According to r²SCAN + transition-state theory, an O vacancy in amorphous InGaZnO4 of low density (5.53 g/cm³) (168-atom sample no. 7) (remark: a learned potential made the glass; not checked against measurements) has a log10 of the defect's diffusivity in cm²/s (at 100 °C, Fermi level at the conduction band minimum, with trapping at charge 0) of -23.1, a log10 of the defect's diffusivity in cm²/s (at 200 °C, Fermi level at the conduction band minimum, with trapping at charge 0) of -18.5, a log10 of the defect's diffusivity in cm²/s (at 300 °C, Fermi level at the conduction band minimum, with trapping at charge 0) of -15.5 and a log10 of the defect's diffusivity in cm²/s (at 400 °C, Fermi level at the conduction band minimum, with trapping at charge 0) of -13.4.
According to HISS + transition-state theory with r²SCAN prefactors, interstitial H in amorphous Ga-Zn oxide (Ga:Zn = 1:2) (156-atom sample no. 7) (remark: a learned potential made the glass; the activation energy is too high, to judge by measurements) has a log10 of the defect's diffusivity in cm²/s (charge +1, at 100 °C) of -22.0, a log10 of the defect's diffusivity in cm²/s (charge +1, at 200 °C) of -17.7, a log10 of the defect's diffusivity in cm²/s (charge +1, at 300 °C) of -14.8 and a log10 of the defect's diffusivity in cm²/s (charge +1, at 400 °C) of -12.8.
At the HSE06 + transition-state theory with r²SCAN prefactors level, H at an interstitial site in amorphous Ga-Zn oxide (Ga:Zn = 1:5 at. ratio) (150-atom sample no. 5) (remark: a learned potential made the glass; the activation energy is too high, to judge by measurements) shows a log10 of the defect's diffusivity in cm²/s (charge +1, at 100 °C) of -18.2, a log10 of the defect's diffusivity in cm²/s (charge +1, at 200 °C) of -14.4, a log10 of the defect's diffusivity in cm²/s (charge +1, at 300 °C) of -11.9 and a log10 of the defect's diffusivity in cm²/s (charge +1, at 400 °C) of -10.1.
At the HSE06 + transition-state theory with r²SCAN prefactors level, O-vacancy defect in amorphous Ga2O3 (mean over samples) (remark: a learned potential made the glass; not checked against measurements) shows a log10 of the defect's diffusivity in cm²/s (charge +2, at 100 °C) of -24.2, a log10 of the defect's diffusivity in cm²/s (charge +2, at 200 °C) of -19.3, a log10 of the defect's diffusivity in cm²/s (charge +2, at 300 °C) of -16.2 and a log10 of the defect's diffusivity in cm²/s (charge +2, at 400 °C) of -14.0.
At the HISS + transition-state theory with r²SCAN prefactors level, interstitial H in a non-crystalline In-Ga-Zn mixed oxide (In:Ga:Zn = 3:1:2 by moles of metal) (168-atom sample no. 1) (remark: a learned potential made the glass; the activation energy is too high, to judge by measurements) shows a log10 of the defect's diffusivity in cm²/s (charge +1, at 100 °C) of -15.2, a log10 of the defect's diffusivity in cm²/s (charge +1, at 200 °C) of -12.5, a log10 of the defect's diffusivity in cm²/s (charge +1, at 300 °C) of -10.8 and a log10 of the defect's diffusivity in cm²/s (charge +1, at 400 °C) of -9.6.
According to HSE06 (relaxed in HSE06) + transition-state theory with r²SCAN prefactors, V_O in amorphous In-Zn-O (In:Zn = 1:5 at. ratio) (150-atom sample no. 5) (remark: a learned potential made the glass; not checked against measurements; the highest saddle's energy is only estimated) has a log10 of the defect's diffusivity in cm²/s (charge +2, at 100 °C) of -18.8, a log10 of the defect's diffusivity in cm²/s (charge +2, at 200 °C) of -14.9, a log10 of the defect's diffusivity in cm²/s (charge +2, at 300 °C) of -12.4 and a log10 of the defect's diffusivity in cm²/s (charge +2, at 400 °C) of -10.7.
According to HSE06 + transition-state theory with r²SCAN prefactors, O-site vacancy in amorphous quaternary In–Ga–Zn–O, In:Ga:Zn = 3:2:1 (174-atom sample no. 3) (remark: a learned potential made the glass; not checked against measurements; corrected for the glass's own relaxation) has a log10 of the defect's diffusivity in cm²/s (charge +2, at 100 °C) of -17.5, a log10 of the defect's diffusivity in cm²/s (charge +2, at 200 °C) of -14.2, a log10 of the defect's diffusivity in cm²/s (charge +2, at 300 °C) of -12.2 and a log10 of the defect's diffusivity in cm²/s (charge +2, at 400 °C) of -10.7.
At the DD-PBE0 + transition-state theory with r²SCAN prefactors level, V_O in amorphous In-Zn-O (In:Zn = 5:1 at. ratio) (174-atom sample no. 2) (remark: a learned potential made the glass; not checked against measurements) shows a log10 of the defect's diffusivity in cm²/s (at 100 °C, Fermi level at the conduction band minimum, with trapping at charge 0) of -15.3, a log10 of the defect's diffusivity in cm²/s (at 200 °C, Fermi level at the conduction band minimum, with trapping at charge 0) of -12.7, a log10 of the defect's diffusivity in cm²/s (at 300 °C, Fermi level at the conduction band minimum, with trapping at charge 0) of -11.0 and a log10 of the defect's diffusivity in cm²/s (at 400 °C, Fermi level at the conduction band minimum, with trapping at charge 0) of -9.8.
At the r²SCAN + transition-state theory level, interstitial H in a non-crystalline In-Ga-Zn mixed oxide (In:Ga:Zn = 2:3:1 by moles of metal) (174-atom sample no. 6) (remark: a learned potential made the glass; the activation energy is too high, to judge by measurements) shows a log10 of the defect's diffusivity in cm²/s (charge +1, at 100 °C) of -20.4, a log10 of the defect's diffusivity in cm²/s (charge +1, at 200 °C) of -16.5, a log10 of the defect's diffusivity in cm²/s (charge +1, at 300 °C) of -14.0 and a log10 of the defect's diffusivity in cm²/s (charge +1, at 400 °C) of -12.3.
According to r²SCAN + transition-state theory, an O vacancy in amorphous In-Ga-Zn oxide (In:Ga:Zn = 2:1:2) (161-atom sample no. 6) (remark: a learned potential made the glass; not checked against measurements; corrected for the glass's own relaxation) has a log10 of the defect's diffusivity in cm²/s (at 300 °C, Fermi level at the conduction band minimum, with trapping at charge 0) of -16.3 and a log10 of the defect's diffusivity in cm²/s (at 400 °C, Fermi level at the conduction band minimum, with trapping at charge 0) of -14.2.
At the r²SCAN + transition-state theory level, V_O in amorphous Ga-Zn-O (Ga:Zn = 1:1 at. ratio) (162-atom sample no. 8) (remark: a learned potential made the glass; not checked against measurements) shows a log10 of the defect's diffusivity in cm²/s (at 100 °C, Fermi level at the conduction band minimum, with trapping at charge 0) of -29.6, a log10 of the defect's diffusivity in cm²/s (at 200 °C, Fermi level at the conduction band minimum, with trapping at charge 0) of -23.2, a log10 of the defect's diffusivity in cm²/s (at 300 °C, Fermi level at the conduction band minimum, with trapping at charge 0) of -19.1 and a log10 of the defect's diffusivity in cm²/s (at 400 °C, Fermi level at the conduction band minimum, with trapping at charge 0) of -16.2.
At the HISS + transition-state theory with r²SCAN prefactors level, O-site vacancy in amorphous quaternary In–Ga–Zn–O, In:Ga:Zn = 1:4:1 (174-atom sample no. 7) (remark: a learned potential made the glass; not checked against measurements) shows a log10 of the defect's diffusivity in cm²/s (charge +2, at 100 °C) of -25.6, a log10 of the defect's diffusivity in cm²/s (charge +2, at 200 °C) of -20.7, a log10 of the defect's diffusivity in cm²/s (charge +2, at 300 °C) of -17.6 and a log10 of the defect's diffusivity in cm²/s (charge +2, at 400 °C) of -15.3.